Q: What does HSE06 on r2SCAN geometries give for an In atom (bonded to 5 O; 3.59 Å from the defect) at interstitial H (charge -1; as a hydroxyl; nearest metals Zn at 2.3 Å, Zn at 2.5 Å, Ga at 2.6 Å, Zn at 2.6 Å and Ga at 2.7 Å) in amorphous InGaZnO4 (remark: such values missed their lab check, which had only other elements; a learned potential made the glass; metals trap two of the electrons, and in HSE06 such forms are almost never as stable as charge +1; the sign means little, as η is near 1)?
A: The ¹¹⁵In C_Q is -223 MHz.